First-principles data

1. Li2MgGeSe3S in P1: DFT (PBEsol) volume per atom 23 Å³ per atom
2. β-cristobalite SiO2 in I-42d, [110]–[001] shear strain: +2.4%: r2SCAN meta-GGA ⟨dNN⟩ 1.612 angstrom, minimum first-shell distance around O 1.612 angstrom, longest O bond length in the first coordination shell 1.613 angstrom